ωB97M-V/SMD//B3LYP-D4 run on aqueous-phase scission of the germanium–silicon bond in GeH₂(SiH₃)-SiH₃ (a molecular model for SiGe) by the F⁻ ion, 4 further explicit waters, etchant at 1 mol/L, direct path with no adduct (remark: this method missed its lab check) finished: electronic energy of the pre-reaction complex with respect to the separated reactants = -23.1 kJ mol⁻¹, electronic energy of the first transition state relative to the separated reactants (Ge-F forms, Ge-O forms and Ge-Si breaks) = 117.2 kJ/mol, ΔE_elec of the intermediate (bond ruptured, new substituent on the central atom) relative to infinitely separated reactants = 103.7 kJ mol⁻¹, electronic energy of TS2 (Ge-F bond cleavage and H transfer) relative to the separated reactants = 121.2 kJ mol⁻¹, electronic energy change from the isolated reactants to the product complex = -1.4 kJ mol⁻¹
ωB97M-V/SMD//B3LYP-D4 run on Ga–N bond cleavage in Ga(OH)₂(H₂O)-NHGa(OH)₂(H₂O) (a cluster model of GaN) by HF together with H₃O⁺ in aqueous solution, 3 further explicit waters, etchant at 1 mol/L, its parts already together, a path on which the metal first binds the new group (remark: this method missed its lab check; includes the metal's uptake of water; the metal may hold too few waters; forms with a further bridge, which can be much lower, were left out) finished: electronic energy of the pre-reaction complex with respect to the separated reactants = -147.0 kJ mol⁻¹, TS1 electronic energy relative to the free reactants (Ga-F bond forms) = -123.3 kJ mol⁻¹, electronic energy change from the isolated reactants to the product complex = -181.8 kJ mol⁻¹
ωB97M-V/SMD//B3LYP-D4 run on aqueous cleavage of the Ge-Ge bond of Ge(OH)2-Ge on an edge of a ten-atom cage cut from germanium and capped with H, as on a (100) face (a cluster model of germanium) by water, 3 further explicit waters, in pure water, direct path with no adduct (remark: this method missed its lab check) finished: electronic energy of the pre-reaction complex with respect to the separated reactants = -46.4 kJ mol⁻¹, ΔE_elec of the intermediate (bond ruptured, new substituent on the central atom) relative to infinitely separated reactants = 73.0 kJ mol⁻¹, electronic energy of the hydrogen-transfer transition state (TS2) referenced to the infinitely separated reactants = 82.9 kJ mol⁻¹, electronic energy change from the isolated reactants to the product complex = -20.8 kJ mol⁻¹
ωB97M-V/SMD//B3LYP-D4 run on rupture of the Si–O linkage of Si(CH₂Cl)(CH₃)₂–OSiH₃ by aqueous HF, as a cluster model of a silylated oxide or low-k film, 3 further explicit waters, etchant at 1 mol/L, associative path (remark: this method missed its lab check) finished: electronic energy of the pre-reaction complex with respect to the separated reactants = -21.1 kJ mol⁻¹, electronic energy of the first transition state (Si–F bond formation with 2 hydrogen transfers) with respect to the isolated reactants = 39.0 kJ mol⁻¹, electronic energy of the intermediate adduct with respect to the isolated reactants = 34.0 kJ mol⁻¹, ΔEel(TS2, Si–O cleavage + 2 H transfers) vs. separated reactants = 37.5 kJ mol⁻¹, electronic energy change from the isolated reactants to the product complex = -31.1 kJ mol⁻¹
ωB97M-V/SMD//B3LYP-D4 run on breaking of the Si-O bond in a cluster model of SiO₂, Si(OH)₃-OSi(OH)₃, on reaction with H₃PO₄ in the aqueous phase, no further explicit waters, etchant at 1 mol/L, associative path (remark: this method missed its lab check) finished: electronic energy of the pre-reaction complex with respect to the separated reactants = -69.6 kJ mol⁻¹, ΔEel(separated reactants → TS1, Si–O formation + H transfer) = 17.4 kJ mol⁻¹, electronic energy of the intermediate adduct with respect to the isolated reactants = 4.8 kJ mol⁻¹, electronic energy change from the isolated reactants to the product complex = -42.5 kJ mol⁻¹
ωB97M-V/SMD//B3LYP-D4 run on aqueous cleavage of the Ge-Si bond of Ge(OH)-Si at a corner of a ten-atom cage cut from silicon and capped with H, as on a (111) face, with Si elsewhere (a cluster model of SiGe) by F⁻, 3 further explicit waters, etchant at 1 mol/L, direct path with no adduct (remark: this method missed its lab check) finished: electronic energy of the pre-reaction complex with respect to the separated reactants = -44.0 kJ mol⁻¹, ΔE_elec of the TS relative to the reactant asymptote, Ge-F forms, Ge-Si breaks, one H transfers = 99.5 kJ mol⁻¹, electronic energy change from the isolated reactants to the product complex = -25.3 kJ mol⁻¹
ωB97M-V/SMD//B3LYP-D4 run on GeH₂(OH)-GeH₃ germanium cluster model with its Ge-Ge bond oxidized by H₂O₂ and HCl in aqueous solution, 3 further explicit waters, etchant at 1 mol/L, its parts already together, multistep oxidation (remark: this method missed its lab check) finished: electronic energy of the pre-reaction complex with respect to the separated reactants = -41.0 kJ mol⁻¹, ΔE_elec of the first intermediate (adduct) vs. separated reactants = -39.9 kJ mol⁻¹, electronic energy of the hydrogen-transfer transition state (TS2) referenced to the infinitely separated reactants = -25.7 kJ mol⁻¹, ΔEel(separated reactants → adduct IM2) = -27.5 kJ mol⁻¹, electronic energy change from the isolated reactants to the product complex = -432.6 kJ mol⁻¹
ωB97M-V/SMD//B3LYP-D4 run on SiH₂(GeH₃)–GeH₃ + H2O (aqueous Si–Ge cleavage, SiGe cluster model), 1 further explicit water, in pure water, direct path with no adduct (remark: this method missed its lab check) finished: electronic energy of the pre-reaction complex with respect to the separated reactants = -15.6 kJ mol⁻¹, ΔE_elec of the TS relative to the reactant asymptote, Si-O forms, Si-Ge breaks, one H transfers = 105.7 kJ mol⁻¹, electronic energy change from the isolated reactants to the product complex = -63.9 kJ mol⁻¹
ωB97M-V/SMD//B3LYP-D4 run on OH⁻-mediated In–P bond scission in the InP model cluster In(OH)₂(H₂O)-PH₂ in water, no further explicit waters, etchant at 1 mol/L, hydrolysis (remark: this method missed its lab check; includes the metal's uptake of water; the metal may hold too few waters; with so few waters the separated reactants lie too high, so the etchant seems too reactive) finished: electronic energy of the pre-reaction complex with respect to the separated reactants = -116.0 kJ mol⁻¹, electronic energy of transition state 1 (In–P → In–O exchange) vs. separated reactants = -4.8 kJ mol⁻¹, electronic energy of the intermediate relative to the separated reactants (with the bond broken and no new group other than water on the metal) = -5.4 kJ/mol, electronic energy of the hydrogen-transfer transition state (TS2) referenced to the infinitely separated reactants = 0.9 kJ mol⁻¹, electronic energy change from the isolated reactants to the product complex = -70.1 kJ mol⁻¹
ωB97M-V/SMD//B3LYP-D4 run on the aqueous cleavage of the Si-O bond of SiH2(GeH3)-OH (a cluster model of SiGe) by acid hydrolysis with H3O⁺, 3 further explicit waters, etchant at 1 mol/L, associative path (remark: this method missed its lab check; probably too high, as the hydronium must stay beside the bond) finished: electronic energy of the pre-reaction complex with respect to the separated reactants = -32.3 kJ mol⁻¹, ΔEel(separated reactants → TS1, Si–O formation + H transfer) = -6.3 kJ mol⁻¹, electronic energy of the intermediate adduct with respect to the isolated reactants = -13.3 kJ mol⁻¹, electronic energy of TS2 (Si-O bond cleavage and H transfer) relative to the separated reactants = -6.5 kJ mol⁻¹, electronic energy change from the isolated reactants to the product complex = -32.6 kJ mol⁻¹
ωB97M-V/SMD//B3LYP-D4 run on breaking of the Zn-Te bond in a cluster model of ZnTe, Zn(OH)(H₂O)₂-TeH, on reaction with H₃PO₄ in the aqueous phase, 3 further explicit waters, etchant at 1 mol/L, a path on which the metal first binds the new group (remark: this method missed its lab check; includes the metal's uptake of water; the metal may hold too few waters) finished: electronic energy of the pre-reaction complex with respect to the separated reactants = -123.4 kJ mol⁻¹, TS1 electronic energy relative to the free reactants (Zn-O bond forms) = -106.8 kJ mol⁻¹, electronic energy change from separated reactants to the intermediate in which the metal has gained a ligand other than water and the bond is still intact = -134.8 kJ mol⁻¹, ΔE_elec of the Zn–Te bond-breaking transition state TS2 vs. separated reactants = -88.7 kJ mol⁻¹, electronic energy change from the isolated reactants to the product complex = -100.3 kJ mol⁻¹
ωB97M-V/SMD//B3LYP-D4 run on aqueous cleavage of the Ge-O bond of GeH(GeH3)2-OH (a cluster model of germanium) by OH⁻, 3 further explicit waters, etchant at 1 mol/L, associative path (remark: this method missed its lab check) finished: electronic energy of the pre-reaction complex with respect to the separated reactants = -49.9 kJ mol⁻¹, ΔEel(separated reactants → TS1, Ge–O formation + H transfer) = -21.2 kJ mol⁻¹, electronic energy of the intermediate adduct with respect to the isolated reactants = -38.2 kJ mol⁻¹, electronic energy of TS2 (Ge-O bond cleavage and H transfer) relative to the separated reactants = -20.1 kJ mol⁻¹, electronic energy change from the isolated reactants to the product complex = -49.7 kJ mol⁻¹
ωB97M-V/SMD//B3LYP-D4 run on WO₂(OH)–OWO₂OH + H2O (aqueous W–O cleavage, WO₃ cluster model), 1 further explicit water, in pure water, hydrolysis (remark: this method missed its lab check; includes the metal's uptake of water; the metal may hold too few waters; forms with a further bridge, which can be much lower, were left out) finished: electronic energy of the pre-reaction complex with respect to the separated reactants = -80.7 kJ mol⁻¹, relative electronic energy of the W–O cleavage transition state (separated reactants as zero) = -46.9 kJ mol⁻¹, electronic energy change from the isolated reactants to the product complex = -38.2 kJ mol⁻¹
ωB97M-V/SMD//B3LYP-D4 run on aqueous cleavage of the Si-H bond of SiH2(NH2)-H (a cluster model of hydrogen-rich nitride or polysilazane) by water, 3 further explicit waters, in pure water, associative path (remark: this method missed its lab check) finished: electronic energy of the pre-reaction complex with respect to the separated reactants = -23.0 kJ mol⁻¹, electronic energy of the first transition state (Si–O bond formation with 4 hydrogen transfers) with respect to the isolated reactants = 29.6 kJ mol⁻¹, electronic energy of the intermediate adduct with respect to the isolated reactants = -61.3 kJ mol⁻¹, electronic energy of the second transition state relative to the separated reactants (Si-H breaks and 2 H transfers) = 44.9 kJ/mol, electronic energy change from the isolated reactants to the product complex = -119.4 kJ mol⁻¹
ωB97M-V/SMD//B3LYP-D4 run on the aqueous cleavage of the Ge-Ge bond of GeH2(GeH3)-GeH3 (a cluster model of germanium) by F⁻, 6 further explicit waters, etchant at 1 mol/L, direct path with no adduct (remark: this method missed its lab check) finished: electronic energy of the pre-reaction complex with respect to the separated reactants = -30.2 kJ mol⁻¹, electronic energy of the first intermediate relative to the separated reactants (with the bond broken and a new group on the center) = 78.5 kJ/mol, INT2 electronic energy relative to infinitely separated reactants (bond broken, new substituent on the central atom) = 79.6 kJ mol⁻¹, electronic energy of TS3 (H transfer) relative to the separated reactants = 108.9 kJ mol⁻¹, electronic energy change from the isolated reactants to the product complex = 11.3 kJ mol⁻¹
ωB97M-V/SMD//B3LYP-D4 run on aqueous cleavage of the Ge-H bond of GeH2(GeH3)-H (a cluster model of germanium) by F⁻ with NH4⁺, 3 further explicit waters, etchant at 1 mol/L, its parts already together, direct path with no adduct (remark: this method missed its lab check) finished: electronic energy of the pre-reaction complex with respect to the separated reactants = -24.5 kJ mol⁻¹, electronic energy of the transition state relative to the separated reactants (Ge-F forms, Ge-H breaks and H transfer) = 104.8 kJ/mol, electronic energy change from the isolated reactants to the product complex = 11.0 kJ mol⁻¹
ωB97M-V/SMD//B3LYP-D4 run on wet chemical oxidation of the Si-Ge bond in SiGe (cluster model Si(GeH₃)₂(OH)-GeH₃) by aqueous H₂SO₅, 3 further explicit waters, etchant at 1 mol/L, its parts already together, multistep oxidation (remark: this method missed its lab check) finished: electronic energy of the pre-reaction complex with respect to the separated reactants = -44.4 kJ mol⁻¹, electronic energy of the first transition state (Si–O bond formation with 2 hydrogen transfers) with respect to the isolated reactants = 18.4 kJ mol⁻¹, electronic energy of the intermediate adduct with respect to the isolated reactants = 18.5 kJ mol⁻¹, electronic energy of the second transition state relative to the separated reactants (Ge-O forms, Si-Ge breaks, O-O breaks and 2 H transfers) = 38.1 kJ/mol, electronic energy change from the isolated reactants to the product complex = -506.4 kJ mol⁻¹
ωB97M-V/SMD//B3LYP-D4 run on the aqueous cleavage of the Si-O bond of Si(OH)3-OSiH3 (a cluster model of SiO2) by acid hydrolysis with H3O⁺, 6 further explicit waters, etchant at 1 mol/L, associative path (remark: this method missed its lab check; probably too high, as the hydronium must stay beside the bond) finished: electronic energy of the pre-reaction complex with respect to the separated reactants = -50.1 kJ mol⁻¹, TS1 electronic energy relative to the free reactants (Si-O bond forms) = -8.8 kJ mol⁻¹, electronic energy of the intermediate adduct with respect to the isolated reactants = -20.8 kJ mol⁻¹, ΔEel(TS2, Si–O cleavage + 2 H transfers) vs. separated reactants = 14.5 kJ mol⁻¹, electronic energy change from the isolated reactants to the product complex = -33.7 kJ mol⁻¹
ωB97M-V/SMD//B3LYP-D4 run on cleavage of the Sc–O bond by H₂O₂ (O–O bond retained) in water for the Sc(OH)F(H₂O)-OSc(OH)₂(H₂O) cluster model of Sc₂O₃, 3 further explicit waters, etchant at 1 mol/L, a path on which the metal first binds the new group (remark: this method missed its lab check; includes the metal's uptake of water; the metal may hold too few waters; forms with a further bridge, which can be much lower, were left out) finished: electronic energy of the pre-reaction complex with respect to the separated reactants = -162.9 kJ mol⁻¹, TS1 electronic energy relative to the free reactants (Sc-O bond forms) = -140.5 kJ mol⁻¹, electronic energy of the first intermediate (bond intact, new non-water ligand on the metal) relative to the separated reactants = -151.9 kJ mol⁻¹, electronic energy of the hydrogen-transfer transition state (TS2) referenced to the infinitely separated reactants = -152.0 kJ mol⁻¹, electronic energy ΔE of intermediate 2 measured from the isolated reactants, with the bond retained and a new non-aqua ligand on the metal = -174.8 kJ mol⁻¹, TS3 electronic energy (Sc-O bond breaks, vs. free reactants) = -129.6 kJ mol⁻¹
ωB97M-V/SMD//B3LYP-D4 run on breaking of the Si-O bond in a cluster model of SiO₂, SiF₃-OSiH₃, on reaction with HF in the aqueous phase, 6 further explicit waters, etchant at 1 mol/L, associative path (remark: this method missed its lab check) finished: electronic energy of the pre-reaction complex with respect to the separated reactants = -27.7 kJ mol⁻¹, ΔE_elec of the first intermediate (adduct) vs. separated reactants = -82.9 kJ mol⁻¹, ΔEel(TS2, Si–O formation) vs. separated reactants = -62.0 kJ mol⁻¹, ΔEel(separated reactants → adduct IM2) = -86.2 kJ mol⁻¹, electronic energy of TS3 (H transfer) relative to the separated reactants = -85.4 kJ mol⁻¹, ΔE(IM3, adduct) relative to separated reactants = -89.5 kJ mol⁻¹
ωB97M-V/SMD//B3LYP-D4 run on wet-etch step in which HF, with H₃O⁺ present, breaks the Si-Si bond of Si(OH)₂-Si on an edge of a ten-atom silicon cluster terminated by H (cluster model of the (100) Si face), in aqueous solution, 3 further explicit waters, etchant at 1 mol/L, its parts already together, associative path (remark: this method missed its lab check) finished: electronic energy of the pre-reaction complex with respect to the separated reactants = -42.7 kJ mol⁻¹, electronic energy of the first transition state (Si–F bond formation with 2 hydrogen transfers) with respect to the isolated reactants = -1.9 kJ mol⁻¹, electronic energy of the intermediate adduct with respect to the isolated reactants = -22.4 kJ mol⁻¹, electronic energy of transition state 2 with respect to the isolated reactants, Si-Si cleavage and 3 H transfers = 12.3 kJ mol⁻¹, electronic energy change from the isolated reactants to the product complex = -154.8 kJ mol⁻¹
ωB97M-V/SMD//B3LYP-D4 run on aqueous oxidation of the Ge-Si bond of Ge(OH)2-Si on an edge of a ten-atom cage cut from silicon and capped with H, as on a (100) face, with Si elsewhere (a cluster model of SiGe) by peracetic acid, 3 further explicit waters, etchant at 1 mol/L, multistep oxidation (remark: this method missed its lab check) finished: electronic energy of the pre-reaction complex with respect to the separated reactants = -52.8 kJ mol⁻¹, TS1 electronic energy relative to the free reactants (Si-O bond forms) = 36.0 kJ mol⁻¹, electronic energy of the intermediate relative to separated reactants, bond intact = 3.9 kJ mol⁻¹, electronic energy of the second transition state relative to the separated reactants (Ge-O forms, Ge-Si breaks and O-O breaks) = 13.4 kJ/mol, electronic energy change from the isolated reactants to the product complex = -493.8 kJ mol⁻¹
ωB97M-V/SMD//B3LYP-D4 run on oxidation of the Si-Si bond in the silicon cluster model Si(SiH₃)F₂-SiH₃ by H₂O₂ in aqueous solution, 2 further explicit waters, etchant at 1 mol/L, multistep oxidation (remark: this method missed its lab check) finished: electronic energy of the pre-reaction complex with respect to the separated reactants = -28.1 kJ mol⁻¹, ΔEel(separated reactants → TS1, Si–O formation + H transfer) = -12.8 kJ mol⁻¹, electronic energy of the intermediate adduct with respect to the isolated reactants = -12.8 kJ mol⁻¹, electronic energy of the second transition state relative to the separated reactants (Si-O forms, Si-Si breaks, O-O breaks and 2 H transfers) = 18.8 kJ/mol, electronic energy change from the isolated reactants to the product complex = -584.6 kJ mol⁻¹
ωB97M-V/SMD//B3LYP-D4 run on cleavage of the In–O bond by H₂O₂ (O–O bond retained) in water for the InF₂(H₂O)-OIn(OH)₂(H₂O) cluster model of In₂O₃, 3 further explicit waters, etchant at 1 mol/L, a path on which the metal first binds the new group (remark: this method missed its lab check; includes the metal's uptake of water; the metal may hold too few waters; forms with a further bridge, which can be much lower, were left out) finished: electronic energy of the pre-reaction complex with respect to the separated reactants = -150.5 kJ mol⁻¹, TS1 electronic energy relative to the free reactants (In-O bond forms) = -120.0 kJ mol⁻¹, electronic energy of the first intermediate (bond intact, new non-water ligand on the metal) relative to the separated reactants = -143.3 kJ mol⁻¹, electronic energy of the hydrogen-transfer transition state (TS2) referenced to the infinitely separated reactants = -126.6 kJ mol⁻¹, electronic energy ΔE of intermediate 2 measured from the isolated reactants, with the bond retained and a new non-aqua ligand on the metal = -142.0 kJ mol⁻¹, electronic energy change from the isolated reactants to the product complex = -120.4 kJ mol⁻¹
ωB97M-V/SMD//B3LYP-D4 run on reaction of OH⁻ with SiF₃-CH₂NH₂ in water that breaks the Si-C bond (cluster model of an as-made or post-plasma low-k film), 3 further explicit waters, etchant at 1 mol/L, associative path (remark: this method missed its lab check) finished: electronic energy of the pre-reaction complex with respect to the separated reactants = -30.2 kJ mol⁻¹, ΔEel(separated reactants → TS1, Si–O formation + H transfer) = -24.0 kJ mol⁻¹, ΔE_elec of the first intermediate (adduct) vs. separated reactants = -147.5 kJ mol⁻¹, electronic energy of transition state 2 with respect to the isolated reactants, Si-O formation and H transfer = -97.7 kJ mol⁻¹, ΔEel(separated reactants → adduct IM2) = -148.9 kJ mol⁻¹, electronic energy of transition state 3, where the silicon–carbon bond breaks and hydrogen is transferred, relative to infinitely separated reactants = -43.6 kJ mol⁻¹
ωB97M-V/SMD//B3LYP-D4 run on the aqueous cleavage of the In-O bond of InCl2(H2O)-OIn(OH)2(H2O) (a cluster model of In2O3) by F⁻, 3 further explicit waters, etchant at 1 mol/L, a path on which the metal first binds the new group (remark: this method missed its lab check; includes the metal's uptake of water; the metal may hold too few waters; forms with a further bridge, which can be much lower, were left out) finished: electronic energy of the pre-reaction complex with respect to the separated reactants = -141.1 kJ mol⁻¹, TS1 electronic energy relative to the free reactants (In-F bond forms) = -100.2 kJ mol⁻¹, electronic energy change from separated reactants to the intermediate in which the metal has gained a ligand other than water and the bond is still intact = -144.2 kJ mol⁻¹, ΔE_elec of the In–O bond-breaking transition state TS2 vs. separated reactants = -102.1 kJ mol⁻¹, electronic energy change from the isolated reactants to the product complex = -102.2 kJ mol⁻¹
ωB97M-V/SMD//B3LYP-D4 run on Si(GeH₃)₂(OH)–GeH₃ + H₃O⁺(aq) (Si–Ge acid hydrolysis, SiGe cluster model), 3 further explicit waters, etchant at 1 mol/L, direct path with no adduct (remark: this method missed its lab check; probably too high, as the hydronium must stay beside the bond) finished: electronic energy of the pre-reaction complex with respect to the separated reactants = -39.0 kJ mol⁻¹, electronic energy of the first transition state relative to the separated reactants (Si-O forms, Si-Ge breaks and H transfer) = 67.4 kJ/mol, ΔE_elec of the intermediate (bond ruptured, new substituent on the central atom) relative to infinitely separated reactants = 64.0 kJ mol⁻¹, second-step (3 H transfers) transition-state electronic energy relative to the reactants at infinite separation = 69.2 kJ mol⁻¹, electronic energy change from the isolated reactants to the product complex = -92.0 kJ mol⁻¹
ωB97M-V/SMD//B3LYP-D4 run on the aqueous cleavage of the Sn-O bond of Sn(OH)3-OSn(OH)3 (a cluster model of SnO2) by H3PO4, no further explicit waters, etchant at 1 mol/L, a path on which the metal first binds the new group (remark: this method missed its lab check; includes the metal's uptake of water; the metal may hold too few waters; forms with a further bridge, which can be much lower, were left out) finished: electronic energy of the pre-reaction complex with respect to the separated reactants = -73.5 kJ mol⁻¹, ΔEel(separated reactants → TS1, Sn–O formation + H transfer) = -62.8 kJ mol⁻¹, electronic energy of the first intermediate (bond intact, new non-water ligand on the metal) relative to the separated reactants = -119.2 kJ mol⁻¹, electronic energy of transition state 2 with respect to the isolated reactants, Sn-O formation and H transfer = -78.0 kJ mol⁻¹, electronic energy ΔE of intermediate 2 measured from the isolated reactants, with the bond retained and a new non-aqua ligand on the metal = -114.6 kJ mol⁻¹, TS3 electronic energy (Sn-O bond breaks, vs. free reactants) = -95.4 kJ mol⁻¹
ωB97M-V/SMD//B3LYP-D4 run on Ge-Ge bond cleavage in Ge(GeH₃)(OH)₂-GeH₃ (a cluster model of germanium) by HF₂⁻ in aqueous solution, 6 further explicit waters, etchant at 1 mol/L, associative path (remark: this method missed its lab check) finished: electronic energy of the pre-reaction complex with respect to the separated reactants = -40.5 kJ mol⁻¹, electronic energy of the first transition state (Ge–F bond formation with 2 hydrogen transfers) with respect to the isolated reactants = 6.7 kJ mol⁻¹, ΔE_elec of the first intermediate (adduct) vs. separated reactants = -12.6 kJ mol⁻¹, second-transition-state electronic energy ΔE measured from the isolated reactants (Ge–Ge bond scission) = 62.4 kJ mol⁻¹, INT2 electronic energy relative to infinitely separated reactants (bond broken, new substituent on the central atom) = 62.3 kJ mol⁻¹, electronic energy of TS3 (H transfer) relative to the separated reactants = 65.0 kJ mol⁻¹
ωB97M-V/SMD//B3LYP-D4 run on the aqueous cleavage of the Si-O bond of Si(OSiH3)2(O⁻)-OSiH3 (a cluster model of SiO2 in an alkali) by HF with H3O⁺, 3 further explicit waters, etchant at 1 mol/L, its parts already together, associative path (remark: this method missed its lab check) finished: electronic energy of the pre-reaction complex with respect to the separated reactants = -129.8 kJ mol⁻¹, ΔEel(separated reactants → TS1, Si–F formation + H transfer) = -113.0 kJ mol⁻¹, ΔE_elec of the first intermediate (adduct) vs. separated reactants = -130.2 kJ mol⁻¹, electronic energy of the hydrogen-transfer transition state (TS2) referenced to the infinitely separated reactants = -121.3 kJ mol⁻¹, ΔEel(separated reactants → adduct IM2) = -123.1 kJ mol⁻¹, TS3 electronic energy (Si-O bond breaks, vs. free reactants) = -121.2 kJ mol⁻¹
ωB97M-V/SMD//B3LYP-D4 run on the aqueous cleavage of the Si-N bond of Si(NH2)3-NH2 (a cluster model of silicon nitride) by F⁻, 1 further explicit water, etchant at 1 mol/L, associative path (remark: this method missed its lab check; with so few waters the separated reactants lie too high, so the etchant seems too reactive) finished: electronic energy of the pre-reaction complex with respect to the separated reactants = -28.7 kJ mol⁻¹, TS1 electronic energy relative to the free reactants (Si-F bond forms) = 2.2 kJ mol⁻¹, ΔE_elec of the first intermediate (adduct) vs. separated reactants = -20.9 kJ mol⁻¹, electronic energy of the hydrogen-transfer transition state (TS2) referenced to the infinitely separated reactants = -11.3 kJ mol⁻¹, ΔEel(separated reactants → adduct IM2) = -21.7 kJ mol⁻¹, TS3 electronic energy (Si-N bond breaks, vs. free reactants) = 12.3 kJ mol⁻¹
ωB97M-V/SMD//B3LYP-D4 run on aqueous cleavage of the Si-C bond of SiF3-CH2SiH3 (a cluster model of SiC or SiCO) by water (helped by ethylenediamine), 3 further explicit waters, etchant at 1 mol/L, associative path (remark: this method missed its lab check) finished: electronic energy of the pre-reaction complex with respect to the separated reactants = -26.4 kJ mol⁻¹, ΔEel(separated reactants → TS1, Si–O formation + H transfer) = -21.2 kJ mol⁻¹, ΔE_elec of the first intermediate (adduct) vs. separated reactants = -100.2 kJ mol⁻¹, electronic energy of transition state 2 with respect to the isolated reactants, Si-O formation and H transfer = -57.5 kJ mol⁻¹, ΔEel(separated reactants → adduct IM2) = -81.0 kJ mol⁻¹, electronic energy of transition state 3, where the silicon–carbon bond breaks and hydrogen is transferred, relative to infinitely separated reactants = 36.3 kJ mol⁻¹